Calculated properties

| compound | functional | remark | result |
|---|---|---|---|
| TiS on AlGaN2(10-10) | r²SCAN | - | interfacial energy 1.54 J/m² |
| R-3m Ba3As2O8(01-12) on I4mm BaSrTi2O6(100) [perovskite (110)] | r²SCAN+rVV10 | - | work of separation (WoS) 1.17 J/m²; shortest distance across the interface 2.46 Å; interfacial dipole shift -0.10 eV |
| interface between Sc5Si3 and AlGaN2(0001) | r²SCAN with HSE06 band edges | this method failed its lab check | Schottky barrier height for electrons 0.16 eV; Schottky barrier height for holes 4.02 eV |
| GaAs/In0.1875Ga0.8125As on GaAs(110) | HSE06 with spin–orbit coupling | - | conduction band discontinuity ΔE_c (positive if higher in In0.1875Ga0.8125As) -0.142 eV; valence band discontinuity ΔE_v (positive if higher in GaAs) -0.106 eV; calculated energy gap of GaAs 1.304 eV; calculated energy gap of In0.1875Ga0.8125As 1.057 eV |
| crystalline Ta3MoN4 on an a-ZrO2 substrate, interfacial oxygen 4.5 nm⁻² | r²SCAN with HSE06 band edges | a learned potential made the glass; doubtful | Schottky barrier height for holes 3.52 eV |
| β-W(110)/L10 NbIr(101) interface | r²SCAN+rVV10 | - | work of separation (WoS) 4.99 J/m²; shortest distance across the interface 2.58 Å; work function difference (W minus NbIr) 0.54 eV |
| monolayer HfSe2 on Ir(100) | r²SCAN+rVV10 | the sheet didn't stay whole | work of separation without relaxation 2.566 J/m²; monolayer–substrate separation 2.405 Å; contact work function 5.746 eV; shift of the vacuum level caused by the 2D overlayer -0.626 eV |
| α-Pt2Si(101)/orthorhombic Mg2SiO4(100) interface | r²SCAN+rVV10 | this method failed a lab check: work of separation | work of separation (WoS) 0.89 J/m² |
| amorphous Sc0.8Nb0.2O1.7 on GaN | r²SCAN with hybrid band edges | a learned potential made the glass | hole tunneling barrier 1.032 eV |
| Ir(111) deposited on zinc blende-type BN(110) | r²SCAN+rVV10 with HSE06 band edges | - | Schottky barrier height for electrons 3.31 eV |
| Rh(001) on Al2SiO5(001) (andalusite structure) | r²SCAN+rVV10 with HSE06 band edges | - | Schottky barrier height for electrons 3.89 eV |
| hexagonal NbSi2(10-10)/orthorhombic Sb2Se3(100) interface | r²SCAN+rVV10 | this method failed a lab check: work of separation | work of separation (WoS) 1.46 J/m² |